bare Pt(111) surface, ordered monolayer of the phosphonic acid C4H11O3P (R-PO(OH)2 → RPO3* + H2, R = butyl), surface density 5 molecules per nm², 1 in each cell
functional: rev-vdW-DF2
remark: this kind of calculation missed its lab check; such tilts were far too large
angle between the chain axis and the surface normal: 38 deg

uncovered (110) surface of SnO2 with the rutile structure, ordered monolayer of the thiol C11H25NS (R-SH → RS* + H*, R = 11-aminoundecyl, H* on a surface anion), surface density 2.33 molecules per nm², 1 in each cell
functional: rev-vdW-DF2
remark: this kind of calculation missed its lab check; sensitive to the slab's thickness; such tilts were far too large
angle between the chain axis and the surface normal: 66 deg

Ta-terminated (0001) face of θ-TaN, ordered monolayer of the phosphonic acid C8H19O3P (R-PO(OH)2 → RPO3H* + ½ H2, R = octyl), surface density 4.48 molecules per nm², 1 in each cell
functional: rev-vdW-DF2
remark: this kind of calculation missed its lab check; such tilts were far too large
angle between the chain axis and the surface normal: 39 deg

bare Al(111), ordered monolayer of the phosphonic acid C10H6F17O3P (R-PO(OH)2 → RPO3* + H2, R = 1H,1H,2H,2H-perfluorodecyl), 3.63 molecules per nm², 1 per cell
functional: rev-vdW-DF2
remark: this kind of calculation missed its lab check; such tilts were far too large
angle between the chain axis and the surface normal: 32 deg